{"formula": "monoclinic AuGeAs2", "sg": "C2/m, #12", "case": "+3% biaxial (100) strain at constant perpendicular cell length", "xc": "r²SCAN+SOC", "density of states within about 0.2 eV of the Fermi level [states/eV per atom]": 0.298, "mean Fermi velocity [10⁵ m/s]": 9.009, "energy relative to the unstrained cell [meV/atom]": 17.13, "mean in-plane stress, positive in tension [GPa]": 4.192}